Calculated properties

LAK on r2SCAN geometries gives a Zn atom (bonded to 4 O; 3.60 Å from the defect) at an O vacancy (charge +2; the missing O was bonded to 3 In and 1 Ga; nearest metals Ga at 2.1 Å, In at 2.4 Å, In at 2.4 Å, In at 2.6 Å and In at 3.1 Å) in InGaZnO4 in a low-density amorphous state at 5.53 g/cm³ (remark: such values missed their lab check; a learned potential made the glass) a C_Q (e²qQ/h) of ⁶⁷Zn of 13.8 MHz. LAK ΔSCF on r2SCAN geometries predicts that an In atom (neighbours O at 2.17, 2.21, 2.24, 2.25 and 2.26 Å; H at 1.85 Å; nearest metal Ga at 3.20 Å; 1.85 Å from the defect) at an O vacancy holding one H (charge -1; as H on metal; the missing O was bonded to 4 In; nearest metals Ga at 1.7 Å, In at 1.7 Å, In at 1.8 Å, In at 3.2 Å and Zn at 3.6 Å) in amorphous 4:1:1 indium-gallium-zinc oxide (remark: not checked against measurements; a learned potential made the glass; it may ionize in a larger cell; metals trap two of the electrons, and in HSE06 such forms are almost never as stable as charge +1; without the cell's charged background, about 0.2 eV higher per unit of positive charge) has an In 3d XPS binding energy shift vs. the mean over In atoms in the defect-free film of -0.06 eV. r2SCAN+rVV10//rev-vdW-DF2 predicts that the reaction Rh(C2H4)2(Cp)* → Rh(cyclo[CCHCHCHCH])(C2H4)2* + H* on Rh(111) precovered with 5.7 NH per nm² (cell cross-section 1.57 nm^2) (remark: the same calculation in rev-vdW-DF2 missed its lab check on clean surfaces' barriers; any barrier to entering the layer is left out; the slab's lower magnetic state isn't used) has a TS energy vs. gas-phase reactant of -0.35 eV. ωB97X-D3(BJ) (ωB97X-V for some structures) predicts that the reactant complex of the gas-phase oxidative addition CoCp(CO) + SiH2Cl2 → Co(SiH2Cl)CpCl(CO) (triplet) has a ΔS with respect to the free reactants at 298 K and 1 bar of -143.6 J/(mol K). transition-state theory on r2SCAN+rVV10 predicts that Cu adatom on Cu(1 ML)/Ta(110), pseudomorphic (remark: not checked against measurements; the search for paths was incomplete; the adatom is metastable, as it's lower once it enters or rearranges the surface; a saddle lies slightly off the traced path; the adatom is partly embedded, or the surface buckles under it; the added element's arrangement is assumed; the prefactor is assumed, and may be tenfold off) has a rate constant k_hop(25 °C) per path, easiest direction of 1e+11 s⁻¹ and a rate constant k_hop(100 °C) per path, easiest direction of 3e+11 s⁻¹. hybrid DFT (HSE06) predicts that a substitutional boron impurity at the silicon site complexed with a substitutional phosphorus impurity at the silicon site in beta-Si3N4 (space group P6_3/m) (charge -1, spin 1/2, about C1 symmetry, nucleus: N with 1 P at 1.72 Å and 2 Si at 1.74 to 1.75 Å, 1.72 Å from the atom with the most spin) (remark: this charge is never the stable one) has an isotropic part of the nitrogen-14 hyperfine tensor of 26.7 MHz, a ¹⁴N anisotropic hyperfine constant b (A∥ = a + 2b) of 3.14 MHz, an e²Qq/h (¹⁴N) of -3.20 MHz, a η_EFG of 0.54, a spin density integrated over the atom's Voronoi cell of 0.075 electrons and a s contribution to the site's PAW-sphere spin magnetisation of 0.009 electrons. DFT (r2SCAN) predicts that a Ga atom (bonded to 4 O; 3.46 Å from the defect) at interstitial H (charge -1; as H on metal; nearest metals In at 1.8 Å, In at 1.9 Å, Ga at 2.8 Å, In at 3.4 Å and Ga at 3.5 Å) in amorphous 2:1:1 indium-gallium-zinc oxide (remark: such values missed their lab check; a learned potential made the glass; usually not the lowest form at this charge) has a ⁷¹Ga C_Q of -21.0 MHz and a quadrupolar asymmetry of 0.58. r2SCAN+rVV10 gives the reaction Si-C + H2 → Si-H + H-C of one molecule with one Si-C bond in a-SiOCN (11 at.% H, Si40O40N18C10H14 supercell) (at one 1.98 Å bond picked for a low product, with the attacked Si bonded to 3 O and 1 C, and the leaving C to 2 H and 2 Si at angles of 101°, 102° and 140° to the bond, before the molecule comes) (remark: the glass is a bond-switching model) an atoms-in-molecules (AIM) charge on the Si undergoing attack of 3.09 e and a q_Bader(leaving C) of -1.33 e. HISS predicts that an O vacancy with added S near the interface of amorphous Al2O3 on amorphous InGaZnO4 (0.6 Å into the amorphous Al2O3 from interface 1) (remark: one site in one model; shallow levels aren't counted; includes a wider rearrangement of the stack; its depth differs with its charge) has a stable charge state at the VBM of amorphous InGaZnO4 of 4 e and a stable charge q with the Fermi energy at the amorphous InGaZnO4 conduction-band edge of 0.00 e. HSE06 ΔSCF on r2SCAN geometries gives a substitutional chlorine impurity at the oxygen site complexed with a vacant oxygen site in α-Al2O3 (charge +1, atom: Cl with 4 Al at 2.15 to 2.29 Å and 9 O at 2.64 to 2.78 Å, part of the defect) (remark: such values missed their lab check, which had only other elements) a ΔE_B(Cl 2p) relative to Cl_O (q = +1) of -0.23 eV. r2SCAN+rVV10//rev-vdW-DF2 gives the loss of one H atom from adsorbed CH2NHC to the Ir(111) surface, leaving CHNHC* and H* (remark: not checked against measurements) a ΔE_r (each adsorbed species calculated separately) of 0.14 eV. r2SCAN+rVV10 gives the reaction TiCl4 → TiCl3* + Cl* on amorphous TiO2 with 4.1 OH/nm² (simulation cell cross-section 1.46 nm²) (remark: not checked against measurements; one patch of a glass that a learned potential made) an energy of the adsorbed products relative to the separated reactants of -1.22 eV.